{"compound": "hydrogen-terminated 4H-SiC(0001) with one Si-H bond per top-layer Si atom", "system": "etch step (*C)3SiH + CH3(g) → (*C)3Si• + CH4(g) (CH3• taking H), 0.98 nm² cell", "method": "HSE06-D3(BJ)//r2SCAN+rVV10", "remark": "on the hexagonally stacked one of this polytype's two terraces", "calculated electronic band gap of the thin slab prior to the step, with surface states included [eV]": 3.44, "slab valence band maximum (VBM) including surface states, relative to vacuum, before reaction [eV]": -6.51, "LUMO level of the slab before the etch step (E_vac = 0) [eV]": -3.07, "calculated energy gap Eg of the thin slab with its surface states at the transition state [eV]": 2.13, "calculated Eg (thin slab with surface states, after the step, any gaseous product desorbed) [eV]": 2.21, "slab HOMO energy vs. vacuum after reaction, with any gas-phase product removed [eV]": -5.64}
{"compound": "bare W(110)", "system": "reaction Mo(MeCp)(CO)2(NO) → Mo(MeCp)(CO)(NO)* + CO* (Mo(MeCp)(CO)2(NO) = dicarbonyl(methylcyclopentadienyl)(nitrosyl)molybdenum), 1.13 nm² cell, gas at 10 Pa", "method": "transition-state theory on r2SCAN+rVV10", "remark": "this method missed its lab check on sticking probabilities; the adsorbed molecule has a nearly broken bond; the product can fall back, so it assumes a further step that takes 1 s; with estimated vibrations", "lg(r_net / s⁻¹) per site, competing pathways excluded, T = 150 °C": 0.1, "lg(r_net / s⁻¹) per site, competing pathways excluded, T = 250 °C": 0.0, "lg(r_net / s⁻¹) per site, competing pathways excluded, T = 350 °C": 0.0, "lg(r_net / s⁻¹) per site, competing pathways excluded, T = 450 °C": -0.1}
{"compound": "HF-adsorbed a-InGaZnO4 (1.7 HF/nm², initially bare surface)", "system": "reaction HF(g) → HF(surface, split or whole), 1.16 nm² cell", "method": "rev-vdW-DF2//r2SCAN+rVV10", "remark": "not checked against measurements; a rebuilt layer, which a real surface needn't reach; one patch of a glass that a learned potential made", "mean reaction energy between zero coverage and this coverage [eV]": -1.61, "mean reaction energy between 0.9 nm⁻² and this coverage [eV]": -1.57}
{"compound": "amorphous SiO2 with 4.1 OH per 100 Å² of surface", "system": "HfCl4 adsorbed on a full inhibitor layer of butanoic acid (bound by nPrCOOH + OH* → C4H7O2* + H2O; 3.4 per nm²), less one molecule per cell,, 1.45 nm² cell, gas at 10 Pa", "method": "transition-state theory on HSE06-D3(BJ)//r2SCAN+rVV10", "remark": "not checked against measurements; one patch of a glass that a learned potential made; the slab has a lower form; with estimated vibrations", "log10 of the equilibrium site occupancy (fraction of sites) by the intact molecule at 250 °C, neglecting reactions": 0.0}
{"compound": "amorphous Al2O3 with 7.2 OH per 100 Å² of surface", "system": "reaction [C5H7O2]* + Ru(tmm)(CO)3 → [C5H7O2]Ru(tmm)(CO)2* + CO (Ru(tmm)(CO)3 = tricarbonyl(trimethylenemethane)ruthenium) at a full inhibitor layer of acetylacetone (enol) (bound by Hacac + OH* → C5H7O2* + H2O; 3.6 per nm²), 1.11 nm² cell", "method": "optB88-vdW//r2SCAN+rVV10", "remark": "not checked against measurements; one patch of a glass that a learned potential made; the slab has a lower form", "energy change of reaction from isolated reactants to adsorbed products [eV]": 0.79, "ΔE, separated reactants → separated products [eV]": 0.83}
{"compound": "an As dangling bond (backed by two Ga) near the interface of Al2O3 on As-terminated GaAs(001)", "system": "0.7 Å into the GaAs from interface 1, the upper As-terminated (001) face of GaAs against Al2O3", "method": "r²SCAN", "remark": "one site in one model; the same calculation in HSE06 failed its lab check on Si and SiC", "+1/-1 trap level above the GaAs valence band edge [eV]": 0.60}
{"compound": "wurtzite GaN with Zn on 16.7% of the cation sites and Hf on 16.7% of the cation sites", "system": "stress-free, one quasi-random Ga32Zn8Hf8N48 cell", "method": "GGA-PBEsol", "remark": "not checked against measurements", "low-frequency dielectric constant for E ⊥ c, clamped cell": 11.40, "static dielectric constant parallel to c at constant strain, ε∥^S": 14.26}
{"compound": "metallic rhodium", "space_group": "Fm-3m, cubic", "system": "free-standing 1.21 nm thick (110) film, 9 atomic layers", "method": "RPBE on rescaled r2SCAN geometries", "remark": "not checked against measurements", "formation energy per atom relative to the parent bulk crystal at 0 K [eV atom⁻¹]": 0.310, "energy relative to bulk, normalised to the nominal surface area (T = 0 K) [J m⁻²]": 2.13}
{"compound": "CoH(PF3)2* dissociation into CoH(PF3)* and PF3* on Co(0001)", "method": "RPBE//rev-vdW-DF2", "remark": "an earlier saddle may be higher; the saddle is mainly another motion than the bond's breaking", "forward activation barrier from the adsorbed reactant [eV]": 0.59}
{"compound": "gaseous GeMe3(NSi2H6)⁺", "system": "doublet, cation of: (disilylamino)trimethylgermane", "method": "ωB97X-D3(BJ)", "Hirshfeld atomic charge of Ge [e]": 0.50, "least positive Hirshfeld charge on one methyl ligand [e]": 0.01, "most positive Hirshfeld partial charge among the CH3 ligands [e]": 0.02, "Hirshfeld charge on the disilylamido ligand [e]": 0.47, "spin population (Hirshfeld) of the germanium atom": 0.03, "min. Hirshfeld spin pop., single CH3 ligand": 0.00}
{"compound": "CO adsorbed on Mo(110) precovered with 5.3 C per nm²", "system": "1.12 nm² cell", "method": "rev-vdW-DF2", "remark": "the surface itself rearranges; the layer has a lower arrangement that the search missed", "net Bader charge of the adsorbate [e]": -1.15, "work-function difference between the surface with and without the adsorbate [eV]": -0.09, "maximum harmonic vibrational wavenumber of the adsorbate [cm⁻¹]": 1203}
{"compound": "Li-Ti co-doped wurtzite GaN with 12.5% Li and 25% Ti on the cation sites", "system": "stress-free, one quasi-random Ga30Ti12Li6N48 cell, single domain", "method": "HSE", "remark": "the same calculation in r2SCAN+rVV10 missed its lab check", "piezoelectric modulus d31 [pm/V]": -2.4, "piezoelectric modulus d15 [pm/V]": -1.5}
{"compound": "reaction dmap* + CH3OH* → Hdmap* + CH3O* on Ni(111)", "system": "Hdmap: 1-dimethylamino-2-propanol, dmap: 1-dimethylamino-2-propoxide", "method": "RPBE//rev-vdW-DF2", "activation energy Ea (reference: reactants adsorbed separately) [eV]": 0.54}
{"compound": "the gas-phase dissociation RhMe3⁻ → RhMe2⁻ + CH3", "method": "ωB97M-V//ωB97X-D3(BJ)", "remark": "not checked against measurements", "0 K dissociation energy [eV]": 2.03}
{"compound": "the gas-phase reaction InCl3(OMe2) → InCl3 + Me2O", "method": "a collision-limit estimate on ωB97M-V//PBE0-D3(BJ)", "remark": "not checked against measurements", "log10 of the upper-bound first-order rate constant (s⁻¹) in the high-pressure limit at 200 °C": 6.6, "log10 of the upper-bound first-order rate constant (s⁻¹) in the high-pressure limit at 300 °C": 8.5, "log10 of the upper-bound first-order rate constant (s⁻¹) in the high-pressure limit at 400 °C": 9.8}
{"compound": "TiSi", "space_group": "Pnma", "system": "O trapped at a vacancy of Si", "method": "r2SCAN+rVV10 on rescaled r2SCAN geometries", "remark": "not checked against measurements", "log10 of the vacancy concentration per host atom required to trap 50% of the O at 100 °C": -45.0, "log10 of the vacancy concentration per host atom required to trap 50% of the O at 400 °C": -25.1, "log10 of the vacancy concentration per host atom required to trap 50% of the O at 800 °C": -15.8}
{"compound": "Ir(CH2CHCH2)2(a) → Ir(CH2CHCH2)(CH2CCH2)(a) + H(a) on the Ir(111) facet", "method": "optB88-vdW//rev-vdW-DF2", "remark": "this method puts whole depositions too far uphill", "reaction energy E_rxn, non-interacting separate adsorbates [eV]": -0.23}
{"compound": "4-atom Bi cluster on H-passivated Si(111) with one H per surface Si atom", "system": "lowest form found, unreacted with the surface", "method": "HSE06+D3(BJ)//r2SCAN+rVV10", "remark": "the same calculation in r2SCAN+rVV10 missed its lab check", "Eb = (E_slab + n E_atom − E_cluster/slab)/n [eV]": 2.25, "splitting energy into 2-atom + 2-atom adsorbed clusters [eV]": 3.37}
{"compound": "La-doped wurtzite AlN with La on 33.3% of cation sites", "system": "stress-free, one quasi-random Al32La16N48 cell, single domain", "method": "HSE", "remark": "not checked against measurements", "C11 [GPa]": 201, "C12 [GPa]": 109, "C13 [GPa]": 101, "C33 [GPa]": 235, "C44 [GPa]": 45}
{"compound": "gallium(III) antimonide", "system": "Mg_i center", "method": "HSE", "remark": "an unsure finite-size correction; a lower state may be missing; spin-orbit coupling matters here, and is left out; a less sure level; may be too deep; this method missed its lab check", "(+2/+1) level relative to the valence band maximum [eV]": 0.76, "(+2/+1) level's depth below the conduction band minimum [eV]": 0.12}
{"compound": "bare Ru(0001)", "system": "inhibitor layer of chlorotrimethylsilane (bound by SiMe3Cl → SiC3H8Cl* + ½ H2), 1.57 nm² cell", "method": "rev-vdW-DF2//r2SCAN+rVV10", "remark": "r2SCAN+rVV10 missed its lab check on layers' densities and losses", "ΔE per molecule added, θ = 0 → 0.6 nm⁻² [eV]": -0.69}
{"compound": "x = 1.75 composition of a-SiOₓ modeled by Si40O70", "system": "reaction Si-O + H2O → Si-OH + H-O of one molecule with one Si-O bond, at one 1.63 Å bond picked for a low transition state, with the attacked Si bonded to 4 O, and the leaving O to 2 Si at an angle of 137° to the bond", "method": "r2SCAN+rVV10", "remark": "barely checked against measurements; the glass is a bond-switching model; probably about 0.2 eV too low, to judge by coupled cluster on molecules", "transition-state energy relative to the gas-phase molecule and pristine glass [eV]": 0.31, "ΔE‡ relative to the molecule's lowest minimum beside the bond [eV]": 0.84}
{"compound": "single gas-phase pair of neutral B and Kr atoms", "system": "lowest electronic state found", "method": "scalar-relativistic r2SCAN", "energy of the next electron configuration found above the lowest at 0.2 Å separation [eV]": 0.97, "energy of the next electron configuration found above the lowest at 0.25 Å separation [eV]": 0.85, "energy of the next electron configuration found above the lowest at 0.3 Å separation [eV]": 0.88, "energy of the next electron configuration found above the lowest at 0.7 Å separation [eV]": 0.79, "energy of the next electron configuration found above the lowest at 0.8 Å separation [eV]": 0.18, "energy of the next electron configuration found above the lowest at 0.9 Å separation [eV]": 0.72}
{"compound": "the gas-phase ion-pair formation e⁻ + WCp(CO)2 → W(CO)2⁺ + Cp⁻ + e⁻", "method": "ωB97M-V//ωB97X-D3(BJ)", "remark": "not checked against measurements; a ground state's spin is unsure", "0 K thermochemical limit for the reaction [eV]": 10.36}